Formula  System  Theory  Remark  In-plane stress along the cell's 6.89 Å edge (of the equally strained bulk crystal, positive if tensile) [GPa]  In-plane stress perpendicular to the cell's 6.89 Å edge (of the equally strained bulk crystal, positive if tensile) [GPa]  In-plane shear stress magnitude along the cell's 6.89 Å edge (of the equally strained bulk crystal) [GPa]
cubic ZrO2 (111) slab model (space group P-43m, 5 cation layers, no substrate)  at a biaxial strain of -4.5%, bare, with symmetry imposed  r2SCAN+rVV10  not checked against measurements  -10.73  -10.76  0.03